Simulation summary

crystal  case  theory  remark  molecular desorption activation energy from the local Arrhenius slope at 250 °C [eV]  lg(k$_{des}$/s⁻¹), molecular desorption, T = 150 °C  lg(k$_{des}$/s⁻¹), molecular desorption, T = 250 °C
hydroxylated α-cristobalite SiO$_2$(101) (4.9 single silanols/nm²)  butanethiol adsorbed, 1.63 nm² cell  transition-state theory on rev-vdW-DF2//r²SCAN+rVV10  not checked against measurements  0.53  11.1  12.3